Calculated properties

1. Ba₂Ni₂In (space group R3̄m): HSEsol calculated energy band gap 0.00 eV
2. A15 V₃Ge (space group Pm3̄n): HSEsol calculated energy band gap 0.00 eV; vs lab value: band gap = 0 eV (A15, a metal, no gap)
3. SrReF₆ (space group R3̄): DD-RSH-CAM calculated energy band gap 8.99 eV
4. MgLi2SiTe4 (space group I-42m), +2% uniaxial strain along [100], other dimensions held: r²SCAN calculated energy band gap 1.80 eV
5. CaGeF6 (space group Fm-3m), on the lattice of CaTiF6: LDA calculated energy band gap 5.83 eV
6. krypton (Kr) (space group P6₃/mmc), external pressure of 1 GPa: LDA+SOC calculated energy band gap 6.53 eV; vs lab value: Kr (solid, Fm-3m) at ambient pressure: band gap = 11.6 eV (single crystal)
7. Ta₆AlSn (space group Pm3̄), in the unit cell of Ta₆AlGe: HSE06 calculated energy band gap 0.00 eV
8. Nb₃W₂Mo (space group P2/m), +2.25% [001] uniaxial strain: HSE06 calculated energy band gap 0.00 eV
9. AgHfZn₄ (space group P6/mmm), in the unit cell of MgHfZn₄: rMS-RPBEl calculated energy band gap 0.00 eV
10. Sc₂N (space group P6₃mc): LDA (VWN) calculated energy band gap 0.00 eV
11. chalcopyrite zinc tin diphosphide (space group I4̄2d), external pressure of 1 GPa: HSE06 calculated energy band gap 1.79 eV; vs lab value: ZnSnP2 (I-42d) at ambient pressure: band gap = 1.66 eV (298 K, direct)
12. ZnGa2STe2Se (space group P1), +1.6% biaxial strain in the (100) plane: HSE06 calculated energy band gap 1.73 eV
13. HfZr₃C₂N₂ (space group Pmmm): HSE06 calculated energy band gap 0.00 eV
14. SnPbSeTe (space group Pmm2): MS1 calculated energy band gap 0.00 eV
15. Rh₆Al₂B (space group Fm3̄m): PBEsol calculated energy band gap 0.00 eV
16. Mg₂ScPd₃ (space group P4/mmm), uniaxially strained by +3% along [110], zero transverse strain: HSE06 calculated energy band gap 0.00 eV
17. CaPb4Se3S2 (space group Cm): HSE06 calculated energy band gap 1.48 eV
18. Sr₃Hf₂PbO₉ (space group P3̄m1): r2SCAN+rVV10 calculated energy band gap 3.88 eV
19. Zn₃S₂Se (space group Imm2): evGW0@PBEsol calculated energy band gap 3.12 eV
20. Mg₂SnGeO₆ (space group R3): evGW@r2SCAN calculated energy band gap 6.42 eV
21. W₄Ni₃ (space group P6/mmm): BLYP calculated energy band gap 0.00 eV
22. InSbS3 (space group Cmc21): r2SCAN+D3(BJ)-ATM calculated energy band gap 0.85 eV
23. WMoPtNi (space group Pmmm): SCAN calculated energy band gap 0.00 eV
24. YPdAs (space group F4̄3m), in the unit cell of YPdSb: TPSS calculated energy band gap 0.00 eV